Formula & Space group & System & Method & Remark & CBM effective mass [mₑ] \\
\hline
hexagonal ordered W$_{0.25}$Mo$_{0.75}$Se$_2$ & #187 & (0001) biaxial strain, ε = -2% & r²SCAN+D3(BJ) & - & 0.51 \\
RbK2Cu3P2 & R-3m & +2.25% uniaxial strain along [11-20] & r2SCAN & doubtful & 0.41 \\
C5H10CdN4O4S2 & P212121 & at 4 GPa & r²SCAN+D4 & - & 2.99 \\
orthorhombic Ga$_5$N$_2$P$_2$As & #20 & - & r2SCAN & - & 0.11 \\
triclinic AlAsSSe$_3$ & #1 & - & r2SCAN & - & 0.62 \\
triclinic C$_5$H$_9$I$_4$Hg$_2$NO$_2$ & #1 & - & GAM & - & 0.74 \\
tin monoselenide & - & two-dimensional crystal & LDA & doubtful & 0.09 \\
dry ice (carbon dioxide) & - & under 0.5 GPa & v2-sregTM & - & 0.71 \\